Neutral Sb_{Ir} (next to 6 La and 3 Sb) in IrLaSb (No. 157) (27-site supercell, all Δμ = 0 relative to the elemental phases) was studied in DFT (r2SCAN), where its E_f equals 1.20 eV. A 2D sheet of Pb5S2I6 (No. 12) (3 layers thick) was studied in HSE12s, where its electron affinity χ equals 3.87 eV. Within HISS, Zr8C3N2 (No. 12) is found to have a calculated Eg of 0.00 eV. Within DFT (r2SCAN), Pd substituting for Al (next to 5 Al and 6 Cu) in eta2-AlCu (C2/m) (1 in 15) is found to have a substitution energy E_sub of -0.42 eV. Within DFT (r2SCAN), the (111) surface of Hf3Si (Pm-3m) (12.2 Å film) is found to have a γ_surf of 1.73 J/m2. Within HISS, GaS2 (P-1) is found to have a calculated widest band gap in the vicinity of the Fermi level of 2.644 eV and a calculated energy of the lowest unoccupied state relative to the highest occupied state of 2.644 eV. Within DFT (PBEsol), Bi2SnInNi2 (No. 132) is found to have a DOS within ~0.4 eV of EF of 0.502 states/eV per atom, a maximum phonon frequency at Γ (simulation cell) of 155.3 cm^-1 and a formation energy referenced to the P42/mcm phases of Ni2InSn3 and Ni2InBi3 of 20.20 meV/atom. Within MS1, ordered InP0.25As0.75(110) (No. 31) (8.3 Å slab) is found to have an electron affinity χ of 4.04 eV.